First-principles data

We ran HISS on a normal Si-Si bond close to the Si(001)/SiO2 interface in model 3 (1.6 Å from interface 1 on the Si side) (remark: one site in one model; shallow levels aren't counted) and found that its charge state stable for all Fermi levels in the Si band gap is 0.00 e.